First-principles data

Q: What does LAK on r2SCAN geometries give for an In atom (with a share of the trapped electrons; neighbours O at 2.18, 2.24 and 2.40 Å; nearest metal Ga at 2.77 Å; 2.56 Å from the defect) at an O vacancy holding one H (charge -1; as H on metal; the missing O was bonded to 1 In, 1 Ga and 1 Zn; nearest metals Ga at 1.8 Å, Zn at 2.1 Å, In at 2.6 Å, Zn at 2.7 Å and Zn at 3.3 Å) in amorphous InGaZnO4 (a-InGaZnO4) (remark: such values missed their lab check, which had only other elements; a learned potential made the glass; it may ionize in a larger cell; metals trap two of the electrons, and in HSE06 such forms are almost never as stable as charge +1; includes a lasting rearrangement of the glass)?
A: The QCC C_Q for In-115 is -357 MHz and the asymmetry parameter η of the electric field gradient tensor is 0.74.